[harmonic transition-state theory on RPBE//rev-vdW-DF2] reaction HMe-amd* → Me-amd* + H* on Al/Cu-terminated θ-CuAl2(101), HMe-amd: N,N'-dimethylacetamidine, Me-amd: N,N'-dimethylacetamidinate: log10 of the forward rate constant in s⁻¹ (200 °C) = 3.3, log10 of the forward rate constant in s⁻¹ (300 °C) = 4.8, log10 of the forward rate constant in s⁻¹ (400 °C) = 5.9, log10 of the backward rate constant in s⁻¹ (300 °C, per site at unit coverages) = 1.6, log10 of the reaction probability per collision from the gas (300 °C) = -9.2